{"formula": "CHCHO* → C₂H₂* + O* on Co(0001)", "xc": "optB88-vdW//rev-vdW-DF2", "remark": "not checked against measurements", "ΔEr (each adsorbed species calculated separately) [eV]": -1.00}
{"formula": "monoclinic Ga₂O₃", "case": "Ag_Ga defect, on the Ga site with 6 O neighbours at a mean 2.00 Å, net spin 1 μB at charge +1 and 2 μB at charge 0", "xc": "r2SCAN + one-dimensional multiphonon theory with HSE06 coupling", "remark": "the host also self-traps holes; such values missed their lab check badly, and real capture can be far faster", "direct multiphonon hole capture cross-section at 300 K, charge state 0 [cm²]": 3.3e-15}
{"formula": "gas-phase reaction Cu(dmap)2 + HF → CuF(dmap) + Hdmap", "case": "dmap: 1-dimethylamino-2-propoxo", "xc": "transition-state theory on r2SCAN-D4//PBE0-D3(BJ)", "remark": "not checked against measurements; the saddle lies below the separated products; the reactants first form a complex; the barrier from the reactants' complex may be much higher", "log10(k_obs/s⁻¹) under pseudo-first-order conditions, 100 Pa co-reactant, 200 °C": 5.0, "log10(k_obs/s⁻¹) under pseudo-first-order conditions, 100 Pa co-reactant, 300 °C": 5.9, "log10(k_obs/s⁻¹) under pseudo-first-order conditions, 100 Pa co-reactant, 400 °C": 6.6}
{"formula": "amorphous In-Zn mixed oxide with a molar In-to-Zn ratio of 2:1", "case": "In atom (bonded to 6 O; 2.94 Å from the defect) at interstitial H (charge +1; as a hydroxyl; nearest metals Zn at 2.4 Å, Zn at 2.5 Å, In at 2.6 Å, In at 2.7 Å and In at 2.9 Å)", "xc": "r2SCAN meta-GGA", "remark": "not checked against measurements; a learned potential made the glass; without the cell's charged background, about 0.2 eV higher per unit of positive charge; with the core hole its sign may differ", "initial-state In 1s core-level shift (CLS) from the mean In binding energy in the defect-free film [eV]": -0.29, "initial-state indium 1s core-electron binding energy minus that of the same atom without the defect [eV]": 0.11}
{"formula": "INT2 for aqueous H₃PO₄-assisted Si–N hydrolysis of the Si3N4 model cluster Si(NH₂)₂F-NH₂", "case": "3 further explicit waters, etchant at 1 mol/L, associative path; at this point: adduct", "xc": "B3LYP-D4/C-PCM", "Si-N bond distance (bond to the leaving group) [Å]": 1.696, "interatomic distance between Si and O in the new bond [Å]": 1.895, "angle θ between the newly formed bond and the bond to the leaving group (LG) [deg]": 89}
{"formula": "hydroxylated α-cristobalite SiO₂(101) (single silanols, 4.9 OH/nm²)", "case": "band of the antisymmetric N-C stretch of CH3 bonded to N (mixed with the rock of CH3 bonded to N; the higher in wavenumber of 2 such; one mode per cell) at the reacting site after the step O-H* + HfCp(NMe2)3 → O-Hf(C5H5)(NMe2)2* + HNMe2, 1.6 nm² cell", "xc": "rev-vdW-DF2", "remark": "not checked against measurements; the product may have lower forms", "IIR per cell (E ⊥ surface) [km/mol]": 11}
{"formula": "wurtzite-structure AlN containing 16.7 at.% gallium and 16.7 at.% yttrium relative to total cations", "case": "stress-free, one quasi-random Al32Ga8Y8N48 cell", "xc": "HSE06 hybrid DFT", "remark": "the same calculation in r2SCAN+rVV10 missed its lab check", "electromechanical coupling coefficient k_t² [%]": 8.9}
{"formula": "amorphous Al₂O₃ with 7.2×10¹⁴ OH/cm²", "case": "reaction [C2H5O]* + Ru(EtCp)2 → EtCp* + [C2H5O]Ru(EtCp) (Ru(EtCp)2 = bis(ethylcyclopentadienyl)ruthenium) at a full inhibitor layer of ethanol (bound by EtOH + OH* → C2H5O* + H2O; 5.4 per nm²), 1.11 nm² cell", "xc": "r2SCAN+rVV10", "remark": "not checked against measurements; from a constrained structure, not a true saddle; one patch of a glass that a learned potential made; the slab has a lower form", "energy of the transition state with respect to the separated reactants [eV]": 4.16, "activation energy Ea referenced to the adsorbed state [eV]": 4.92}
{"formula": "reaction Ru(dmbd)(CO)* → Ru(dmbd)* + CO* on Al-terminated RuAl(100)", "case": "dmbd: 2,3-dimethylbutadiene", "xc": "r2SCAN+rVV10//rev-vdW-DF2", "remark": "the same calculation in rev-vdW-DF2 missed its lab check", "activation barrier relative to the adsorbed reactant [eV]": 2.10}
{"formula": "diamond (C)", "case": "Ge_C defect, in its lowest form at each charge", "xc": "DD-r2SCAN", "isotropic elastic dipole in charge state 0 (positive for lattice expansion) [eV]": 31.9}
{"formula": "PdSi", "sg": "Pnma", "case": "V_Si defect", "xc": "r2SCAN + transition-state theory with r2SCAN vibrations", "remark": "this method missed its lab check on diffusion in compounds", "log10 Dd ∥ b (defect diffusivity in cm²/s, T = 300 °C)": -9.9}
{"formula": "otherwise H-covered GaN(0001), strained by −3.0% in its plane", "case": "reaction NH2* + H* → NH3(g) (recombinative desorption) at two neighbouring top atoms (Ga-NH2 and Ga-H), H on three top atoms in four, 0.99 nm² cell", "xc": "r2SCAN+rVV10", "remark": "not checked against measurements; the surface rearranged as it relaxed", "reaction energy to the separated products [eV]": 2.99, "energy of reaction to the adsorbed products (desorption not included) [eV]": 1.36, "E_des of the gaseous product [eV]": 1.63}